Calculated properties

Crystal	Space group	System	Functional	Remark	Result
monoclinic lead manganese iodide (PbMn2I6)	C2/m	-	r²SCAN+rVV10	-	net spin moment 1.1 μB/atom
tetragonal intermetallic Ti2TaMn	P4/mmm	Mo_Ti defect, 1 of 16 replaced	DFT (r2SCAN)	-	lattice parameter a 2.991 Å; lattice parameter c 6.836 Å; average bond length at the dopant site (13 nearest neighbors) 2.814 Å; atomic volume change ΔΩ/Ω_0 -0.278 %
hexagonal SrHOBr (11-20)	P63mc	8.3 Å thick layer	HISS	-	calculated lowest direct bandgap 6.010 eV
monoclinic intermetallic ZnGa4Al5	P2/m	-	PET-OMat-S (machine-learned potential)	-	formation enthalpy 0.0 eV per atom
tetragonal intermetallic Fe3Pt2 (001)	I4/mmm	9.2 Å thick layer	DFT (PBEsol)	-	vacuum work function 4.6 eV
Sc3Zr3MnAs2	P31m	neutral Mn-on-As antisite, 27-atom cell, from the pure elements	hybrid DFT (HSE06)	doubtful: it includes the strain energy of another functional's geometry	formation enthalpy 1.2 eV
Sc2Rh6B	Fm-3m	neutral B vacancy, 36-atom cell, from the pure elements	hybrid DFT (HSE06)	doubtful: it includes the strain energy of another functional's geometry	formation enthalpy 2.7 eV
rhombohedral Al6C3N2	R-3m	Ir_Al defect (next to 1 N), 1 of 24 replaced	DFT (r2SCAN)	-	substitutional energy 4.3 eV
monoclinic intermetallic Cr3Rh4	C2/m	Mn_Cr defect (next to 5 Cr and 7 Rh), 16.7% Mn doping	AM05	doubtful	density of states within about 0.4 eV of the Fermi energy 1.204 states/eV per atom; spin polarisation near the Fermi level -2.09 %; total magnetic moment per cell 0.931 μB; largest atomic spin magnetic moment 2.114 μB
rhombohedral InSb2Se	R3m	two-dimensional crystal, 2-layer-thick film	HSEsol	-	density of states within about 0.2 eV of the Fermi energy 0.328 states/eV per atom
monoclinic Cs2SiH2F4	C2/m	-	DFT (PBEsol)	-	modulus of rigidity (Hill average) 8.29 GPa; VRH Young's modulus 21.88 GPa; Poisson's ratio from the Hill-averaged bulk and shear moduli 0.319; aggregate compressional wave velocity V_P 2.782 km/s; isotropic aggregate V_S 1.434 km/s
trigonal intermetallic Ti3IrRhIn3	P3	Co_Rh defect, 1 of 6 replaced	DFT (PBEsol)	-	density of states within about 0.4 eV of the Fermi energy 0.616 states/eV per atom
tetragonal intermetallic TiPd6Bi	P4/mmm	-	DFT (r2SCAN)	-	density of states within about 0.4 eV of the Fermi energy 0.498 states/eV per atom
tetragonal niobium selenide (Nb5Se4)	I4/m	Pt_Nb defect (7-fold site), 1 of 15 replaced	optB88-vdW	doubtful: it includes the strain energy of another functional's geometry	substitutional energy 1.2 eV
monoclinic ordered Sn0.2Ge0.6Si0.2	Cm	As_Ge defect (site 4 of 6), 1 of 18 replaced	r²SCAN+rVV10	-	substitutional energy 0.6 eV
trigonal yttrium copper selenide (YCuSe2)	P3m1	(11-20) surface plane, 8.1 Å thick layer	AM05	-	ionization energy 4.6 eV
rhombohedral calcium iridium oxide (Ca4IrO6)	R-3c	Ag_Ca defect (8-fold site), 1 of 16 replaced	DFT (r2SCAN)	doubtful: the cells may differ in a second way, such as a distortion that only some of them made, so their differences needn't come from the stated change	calculated widest DOS gap near the Fermi level E_F 2.370 eV
B5P2As2Sb	R3m	Bi substituting for As (site 2 of 2), 1 in 6	PET-OMAD-S (machine-learned potential)	-	substitutional energy 2.3 eV
Cu2Cr3SbS8	R-3m	neutral S interstitial, 28-atom cell	DFT (r2SCAN)	-	greatest distance moved by any host atom 1.129 Å
Mn2AlSi	I4/mmm	(100) surface, 7.5 Å film	hybrid DFT (HSE06)	-	density of states within about 0.2 eV of the Fermi energy 0.348 states/eV per atom; spin polarisation near the Fermi level -31.68 %; largest atomic spin magnetic moment 3.935 μB
monoclinic intermetallic RuCo2Ni2Al5	Cm	Zn_Co defect (14-fold site), 1 of 6 replaced	DFT (r2SCAN)	-	density of states within about 0.4 eV of the Fermi energy 0.277 states/eV per atom; spin polarisation near the Fermi level 2.70 %; total magnetic moment per cell 5.206 μB; largest atomic spin magnetic moment 1.086 μB
orthorhombic tantalum molybdenum oxide (TaMoO4)	Cmmm	-	BEEF-vdW	-	density of states within about 0.2 eV of the Fermi energy 0.615 states/eV per atom
hexagonal tantalum tungsten nitride (Ta3W2N5)	P-6m2	neutral V_N defect (site 2 of 3), 40-atom supercell, referenced to the pure elements	DFT (PBEsol)	-	formation enthalpy 2.1 eV
tetragonal intermetallic NbAuAl	I4mm	-	TM	-	density of states within about 0.4 eV of the Fermi energy 0.491 states/eV per atom
Ba2CdZnO2S2	P3m1	(11-20) surface, 4.1 Å film	HISS	-	calculated lowest direct bandgap 3.989 eV
orthorhombic HgAg2GeS2Se2	Fmm2	-	DFT (r2SCAN)	-	formation enthalpy -0.3 eV per atom
monoclinic Al3In4As2Sb5	Cm	Mg_In defect (site 3 of 4), 1 of 12 replaced	hybrid DFT (HSE06)	doubtful: it includes the strain energy of another functional's geometry	substitutional energy 0.2 eV
Co5Cu2	R-3m	-	DFT (PBEsol)	-	bulk modulus K 215 GPa
Fe4PtNi	-	(110) film, about 8 Å thick (on the ordered crystal's own axes)	DFT (PBEsol)	-	net spin moment 2.0 μB/atom
tetragonal AlGa2NP2 (100)	I-4m2	5.5 Å thick layer	PET-OMat-S (machine-learned potential)	-	γ_surf 0.9 J m-2
orthorhombic Al5N3O3	Pmm2	P_O defect (2-fold site), 1 of 12 replaced	DFT (r2SCAN)	-	substitutional energy 6.1 eV
monoclinic Al5GaAs5Sb	Pm	neutral V_Al defect (site 5 of 5), 48-atom supercell, referenced to the pure elements	DFT (PBEsol)	-	formation enthalpy 3.3 eV